Calculated properties

Crystal & Space group & System & Theory & Remark & Result \\
\hline
Mo3Al & Pm-3n & Be on Mo's site, rich limits set by the pure elements or spontaneous vacancies, ignoring other compounds & r2SCAN & not checked against measurements & solution energy (Mo-rich, Be from bulk Be) 1.73 eV; solution energy (Al-rich, Be from bulk Be) 1.39 eV \\
fluorinated (111) surface of cubic bixbyite Y2O3, 3.1 F atoms/nm² & - & reaction Y(NMe2)2* + F* + Ga(NMe2)3(g) → Y(NMe2)3* + GaF(NMe2)2(g) at a top Y atom (originally bonded to 3 O and 3 F), A = 1.94 nm² per surface cell & rev-vdW-DF2//r2SCAN+rVV10 & not checked against measurements; a state may be metastable & reaction energy of the ligand's uptake 1.62 eV \\
α-cristobalite SiO2(101) with 4.9 single silanols per nm² & - & reaction Y-O-H* + InMe3 → Y-O-InMe2* + CH4 (next cycle's ligand exchange; following O-H* + YCp3 → O-Y(C5H5)2* + CpH and then O-Y(C5H5)2* + H2O → O-Y(C5H5)(OH)* + CpH and then O-Y(C5H5)(OH)* + H2O → O-Y(OH)2* + CpH; the grafted Y is bonded to three O and one OH of the surface), 1.63 nm² cell & transition-state theory on rev-vdW-DF2//r2SCAN+rVV10 & r2SCAN+rVV10 missed its lab check on barriers; a surface group had already gained or lost an atom, unlike in the equation; the reference surface relaxed to a lower form; the starting fragment isn't quite the equation's & log10 of the rate constant of crossing the barrier in s⁻¹ (from the adsorbed state, 300 °C) 3.9; log10 of the rate constant of crossing the barrier in s⁻¹ (from the adsorbed state, 400 °C) 5.2 \\
amorphous InGaZnO_x (In/Ga/Zn molar ratio 2/3/1) & - & O atom (bonded to 1 In and 2 Ga at 1.82 to 2.17 Å), pristine structure from quench run 8 & LAK on r2SCAN geometries & such values missed their lab check; a learned potential made the glass & quadrupole coupling C_Q of ¹⁷O 4.28 MHz \\
reaction Mo(CH2CHCH2)Cp(CO)2* → Mo(CH2CHCH2)Cp(CO)* + CO* on Mo(321) & - & - & r2SCAN+rVV10//rev-vdW-DF2 & the same calculation in rev-vdW-DF2 missed its lab check & energy of the transition state relative to the gas-phase reactant -5.85 eV \\
the reaction NH* → H* + N* on Al/Cu-terminated η2-CuAl(001) (axes b < c < a) & - & - & rev-vdW-DF2 & not checked against measurements & reaction energy (each species adsorbed separately) 0.52 eV \\
AlHF2* dissociation to AlHF* + F* at the (111) surface of iridium & - & - & rev-vdW-DF2 & this method missed its lab check; no saddle was found on the path; the top lies below the separated reactants or products & energy of the proposed path's top relative to the gas-phase reactant -1.50 eV \\
HI/NbSi2(10-12) (Si-terminated, Si precoverage 9.8 nm⁻²) & - & lateral cell area: 1.53 nm² & rev-vdW-DF2 & this method missed its lab check on clean surfaces; an adsorbed state may be short-lived; it binds differently on the clean surface & change in adsorption energy from the clean surface (positive if weaker) 0.04 eV \\
nickel monoaluminide & Pm-3m & Ru-O complex (substitutional Ru and off-center substitutional O on two Ni sites), CsCl structure, 108-atom host supercell & PBEsol on rescaled r2SCAN geometries & not checked against measurements; may include binding to the vacancy beside O & binding energy (of the most stable configuration found, positive if they attract) 0.114 eV \\
vacuum-separated Hf0.5Zr0.5O2 (100) slab containing 8 cation planes and constructed from the tetragonal structure (space group P42/nmc) & - & indexed with a = 3.6 Å, b = 3.6 Å, c = 5.2 Å, alternating Hf/Zr layers, coverage of 1 NH3 per 37 Å² surface cell on each side & LDA on r2SCAN+rVV10 geometries & not checked against measurements & energy of the crystal that it was cut from relative to the bulk monoclinic (P21/c) phase 84.5 meV per cation \\
amorphous In-Zn-O with In:Zn = 1:5 & - & Zn atom (bonded to 4 O; 3.57 Å from the defect) at interstitial H (charge -1; as H on metal; nearest metals Zn at 1.7 Å, In at 1.9 Å, Zn at 2.7 Å, Zn at 2.8 Å and Zn at 3.0 Å) & LAK on r2SCAN geometries & such values missed their lab check; a learned potential made the glass; usually not the lowest form at this charge; includes a lasting rearrangement of the glass & quadrupole coupling C_Q of ⁶⁷Zn 31.7 MHz \\
transition state of the gas-phase reaction CoCp(CO) + Si(OH)3(Si(OH)3) → Co(Si(OH)3)2Cp(CO) & - & singlet path; second reactant: a molecular model of an oxygen vacancy, which is an Si-Si bond; surface modeled: silica & ωB97X-D3(BJ) & another of the model's groups binds in the highest saddle, which may lie too low; spin-contaminated & magnitude of the imaginary frequency 126 cm-1; Co-O distance (additional bond between the two reactants) 2.31 Å; Co-O Mayer bond order (additional bond between the two reactants) 0.24; total Hirshfeld charge on the first reactant's atoms -0.03 e; magnitude of the net spin population on the first reactant's atoms 0.10 \\
the aqueous conversion of [CoI2(H2O)4] (octahedral, quartet) to [CoI2(H2O)3] (trigonal bipyramidal, quartet) & - & balanced by liquid water & ωB97M-V/SMD//B3LYP-D4 with no outer waters & not checked against measurements & standard Gibbs energy change at 25 °C 2.9 kJ/mol \\
bulk fcc Cu without defects & - & mode I loading normal to (114) at 0 K, fixed cross-section, no shear, slip suppressed by the minimum cell size, tension positive & PBEsol & - & normal stress (at 33.75% strain) 24.9 GPa; normal stress (at 34.5% strain) 24.9 GPa; normal stress (at 36% strain) 24.9 GPa; normal stress (at 39% strain) 24.7 GPa; normal stress (at 42% strain) 24.5 GPa \\
α-aluminium oxide & R-3c & nearest-neighbor Ga_Al–Ge_Al pair, charge -1, atom: Ge with 6 O at 2.07 to 2.30 Å, part of the defect & HSE06 ΔSCF on r2SCAN geometries & such values missed their lab check & core-level Ge 2p binding-energy shift (relative to Ge on Al's site at charge +1) -3.03 eV \\
gaseous Pt(CO)3(NMe3) & - & name: tricarbonyl(trimethylamine)platinum & ωB97M-V without VV10//ωB97X-D3(BJ) & not checked against measurements & mean static electronic polarizability 19.6 Å³ \\